Computed values

crystal	space group	case	functional	remark	result	experiment
GaZnAgSe3	Cm	-	MACE-MPA-0 (machine-learned potential)	-	E_f -0.54 eV/atom	-
Mg2CdSTe2	C222	-	SOGGA	-	hole effective mass mh* harmonically averaged over directions 0.463 m_e	-
AuK2Cs3Sb2	R-3m	+2.4% (0001) biaxial strain	TASK	-	calculated Eg^dir 2.483 eV	-
half-Heusler BiPtEr	-	-	DFT-PBEsol	-	magnetic moment 0.91 μB per atom	-
SnKS3	P-1	-	DFT (LDA)	-	calculated band gap 1.07 eV	-
AuNiNb6	Pm-3	-	SevenNet-l3i5 (machine-learned potential)	without LO-TO splitting	highest Γ-point phonon frequency 241 cm^-1	-
Cs3KPt2H4	P-4m2	on the lattice of KRb3Pt2H4	DFT-PBEsol	-	lowest q = 0 optical phonon frequency ν_opt (minus sign if imaginary) 14.40 cm^-1; average high-frequency dielectric constant 3.893; n∞ (orientational average) 1.973; ne − no 0.001	-
Ir2BaO6	P-31m	-	MACE-MPA-0 (machine-learned potential)	-	lowest q = 0 optical phonon frequency ν_opt (minus sign if imaginary) 76.33 cm^-1	-
K4NaLi3S2Se2	Fmm2	-	r²SCAN+SOC	-	hole effective mass mh* harmonically averaged over directions 1.250 m_e; mixing energy relative to K2Li2SSe and K2Na2SSe in the P4mm structure 13.15 meV atom⁻¹	-
Ag3RuY4	P4/mmm	-	DFT (LDA)	-	E_f -0.38 eV/atom	-
Au3CsTe2	P-3m1	-	DFT-r2SCAN	doubtful: it relaxed to a cell whose proportions differ from the given one's by over 8%	hole effective mass mh* harmonically averaged over directions 0.938 m_e	-
PbAgF6	P-1	-	MACE-MPA-0 (machine-learned potential)	-	V/N 17.0 Å3/atom	-
β-Mo2N	-	-	DFT-r2SCAN	-	density ρ 9.534 g/cm^3; ⟨dNN⟩ 2.089 Å; lattice parameter a 4.257 Å; cell parameter along the c axis 7.916 Å; average Mo-site bond length (3 nearest neighbors) 2.117 Å	density 9.3 g/cm³ (β, tetragonal), a = 4.204 Å (β, tetragonal)
Cd2Zn4S3Se3	P3m1	+1% biaxial strain in the (10-10) plane	DFT-PBEsol	-	calculated band gap 0.55 eV	-
Li2CsCl3	P-4m2	-	DFT (LDA)	-	V/N 23.1 Å3/atom	-
Zr3Ti6CN2	C2/m	+2.4% biaxial strain in the (001) plane	DFT-PBEsol	-	lowest q = 0 optical phonon frequency ν_opt (minus sign if imaginary) 113.4 cm^-1	-